First-principles data

According to r2SCAN with a full core hole, an O atom (of a hydroxyl; neighbours Ga at 1.94 Å (which has 4 O), Zn at 2.19 Å (4 O), Zn at 2.21 Å (4 O); H at 0.989 Å; 0.99 Å from the defect) at interstitial H (charge +1; as a hydroxyl; nearest metals Ga at 2.4 Å, Ga at 2.6 Å, Zn at 2.7 Å, Zn at 2.9 Å and In at 3.2 Å) in low-density amorphous InGaZnO₄ (4.75 g/cm³) (remark: such values missed their lab check; a learned potential made the glass) has an E_onset(with defect) − E_onset(without defect) for the same atom's O K-edge absorption of 2.13 eV and an O K-edge absorption centroid shift relative to the same atom without the defect of 0.73 eV.
At the r2SCAN with a full core hole level, an O atom (of a hydroxyl; neighbours Ga at 2.02 Å (which has 6 O), Zn at 2.08 Å (4 O); H at 0.987 Å; 0.99 Å from the defect) at interstitial H (charge +1; as a hydroxyl; nearest metals Zn at 2.3 Å, Ga at 2.5 Å, Ga at 2.6 Å, In at 2.6 Å and In at 2.9 Å) in amorphous In-Ga-Zn oxide (In:Ga:Zn = 2:1:3) (remark: such values missed their lab check; a learned potential made the glass) shows an E_onset(with defect) − E_onset(without defect) for the same atom's O K-edge absorption of 1.32 eV and an O K-edge absorption centroid shift relative to the same atom without the defect of 0.39 eV.
According to r2SCAN with a full core hole, an O atom (neighbours Ga at 1.82 Å (which has 4 O), Zn at 1.90 Å (4 O), In at 2.18 Å (5 O); 3.05 Å from the defect) at an O vacancy (charge 0; the missing O was bonded to 2 Ga and 1 Zn; nearest metals Ga at 1.7 Å, Ga at 1.7 Å, Zn at 2.8 Å, Ga at 3.2 Å and Ga at 3.3 Å) in a-In–Ga–Zn–O with cation ratio In:Ga:Zn = 1:3:2 (remark: such values missed their lab check; a learned potential made the glass) has an E_onset(with defect) − E_onset(without defect) for the same atom's O K-edge absorption of -0.14 eV and an O K-edge absorption centroid shift relative to the same atom without the defect of 0.03 eV.
According to r2SCAN with half a core hole, an O atom (neighbours Ga at 1.90 Å (which has 5 O), In at 2.01 Å (4 O), In at 2.03 Å (5 O); 2.67 Å from the defect) at an O vacancy (charge 0; the missing O was bonded to 4 In; nearest metals In at 1.9 Å, In at 2.3 Å, In at 2.6 Å, In at 2.6 Å and In at 2.8 Å) in a-In–Ga–Zn–O with cation ratio In:Ga:Zn = 3:1:1 (remark: such values missed their lab check; a learned potential made the glass; it may ionize in a larger cell) has an E_onset(with defect) − E_onset(without defect) for the same atom's O K-edge absorption of -0.57 eV and an O K-edge absorption centroid shift relative to the same atom without the defect of -0.16 eV.